[DFT (PBEsol)] Zr₂Si in No. 140, Zr randomly substituted for Si, 6.2 defects per 100 lattice sites, i.e. 19% of the Si sublattice: d_min(Si–Si) = 2.51 Å, closest Si···Zr contact = 2.67 Å, d_min(Zr–Zr) = 2.76 Å
[DFT (PBEsol)] Ti5Si3 in P63/mcm, randomly placed Si vacancies, 6.2 per 100 lattice sites, or 17% of the Si sites, begun with parallel moments (remark: relaxed without spin): d_min(Si–Si) = 2.77 Å, closest Si···Ti contact = 2.47 Å, d_min(Ti–Ti) = 2.40 Å